Computed values

Y2Ag3Au2 in Cmmm by DFT-r2SCAN => real part of the relative permittivity at 633 nm -5.0, imaginary part of the dielectric function at 633 nm 17